Computed values

formula  case  functional  remark  calculated centre of the second-lowest majority-spin W d defect level in the gap relative to the valence-band edge [eV]  calculated bottom of the second-lowest majority-spin W d level in the gap (above the valence band edge) [eV]  calculated top of the second-lowest majority-spin W d level in the gap (above the valence band edge) [eV]  filling of the second-lowest majority-spin W d level in the gap [%]  share on W of the second-lowest majority-spin W d level in the gap [%]
W-doped rutile GeO2 (P42/mnm) with 4.17% of the Ge sites substituted (1.5×10²¹ cm⁻³)  neutral dopant array, unrelaxed cell (undoped r2SCAN lattice), site symmetry mmm, SOC off  LAK on r2SCAN geometries  not checked against measurements; another form is close in energy, and other methods may prefer it  2.83  2.80  2.87  100  70